Calculated properties

According to PBEsol on r2SCAN+rVV10 geometries, a freestanding HfO2 membrane with (101) faces and 6 cation layers, derived from the tetragonal P42/nmc polymorph (Miller indices referred to a 3.6 × 3.6 × 5.2 Å cell, 2 H2O adsorbed per 45 Å² surface cell on each side) (remark: not checked against measurements; sensitive to the arrangement of H) has a magnitude of the difference between its faces' vacuum levels of 0.07 eV.

At the B2GP-PLYP-D3(BJ)//ωB97X-D3(BJ) level, dissociative ionization of gas-phase C2HCl3 by electron impact to give CCl2CCl⁺ + H + 2e⁻ (parent molecule: trichloroethylene) (remark: this method's mean absolute error is over its lab check's limit) shows a thermochemical threshold energy at 0 K of 13.39 eV.

At the DFT-HSE06 level, As on C's site next to O on C's site in C in Fd-3m (in its lowest form at each charge) (remark: the pair may not be bound) shows a relaxation volume (charge +2, Fermi level at the valence band top) of 13.1 Å³, a relaxation volume (charge +2, Fermi level at the conduction band bottom) of 14.8 Å³, a slope of the formation energy with tensile biaxial strain in the (001) plane (charge +2, Fermi level at the valence band top, minimum over orientations) of -730 meV/%, a slope of the formation energy with tensile biaxial strain in the (001) plane (charge +2, Fermi level at the valence band top, maximum over orientations) of -574 meV/%, a slope of the formation energy with tensile strain under uniaxial stress along [110] (charge +2, Fermi level at the valence band top, minimum over orientations) of -463 meV/% and a slope of the formation energy with tensile strain under uniaxial stress along [110] (charge +2, Fermi level at the valence band top, maximum over orientations) of -260 meV/%.

According to rev-vdW-DF2, SiH4(ads) → SiH3(ads) + H(ads) on Mo(110) at a F precoverage of 10.7 nm⁻² (simulation cell of 1.12 nm² in the surface plane) (remark: this method missed its lab check on clean surfaces' barriers; the layer has a lower arrangement that the search missed; the layer rearranges into a higher form than its reference, and a lower one may exist; the clean surface's value is doubtful; the top lies below the separated reactants or products) has an energy of the transition state less that on the clean surface, both relative to the gas of 1.08 eV.

According to DFT-r2SCAN, an O atom (bonded to 1 Ga and 3 Zn; 3.10 Å from the defect) at interstitial H (charge -1; as a hydroxyl; nearest metals Zn at 2.3 Å, Zn at 2.4 Å, Ga at 3.0 Å, In at 3.0 Å and Zn at 3.0 Å) in amorphous InGaZnO4 of low density (5.53 g/cm³) (remark: such values missed their lab check; a learned potential made the glass; metals trap two of the electrons, and in HSE06 such forms are almost never as stable as charge +1; includes a lasting rearrangement of the glass) has a quadrupole coupling C_Q of ¹⁷O of 3.06 MHz and a field-gradient asymmetry η of 0.39.

According to r2SCAN+rVV10//rev-vdW-DF2, Rh(C2H5)(PF3)2(ads) → Rh(PF3)2(ads) + C2H5(ads) on Rh(111) (remark: this method puts whole depositions too far uphill; the slab's lower magnetic state isn't used) has a reaction energy (each species adsorbed separately) of 0.19 eV.

According to DFT-r2SCAN, polar o-HfO2 with 3.12% of the cations replaced by Sr and 1.56% of the O sites left vacant as compensation ((001) film, -2% biaxial strain, Hf31SrO63 SQS cell, single domain, axis 1 = long axis, axis 3 ∥ P (fluorite reference)) (remark: not checked against measurements) has a piezoelectric constant e33 of -0.69 C/m², a piezoelectric constant e31 of -0.94 C/m², a piezoelectric constant e32 of -1.53 C/m², a piezoelectric constant e15 of -0.08 C/m² and a piezoelectric constant e24 of 0.68 C/m².

At the ωB97M-V//ωB97X-D3(BJ) level, the gas-phase dissociative ionization e⁻ + SiCl3(OAc) → SiCl3⁺ + OAc + 2 e⁻ (remark: not checked against measurements) shows a thermochemical threshold energy at 0 K of 12.84 eV.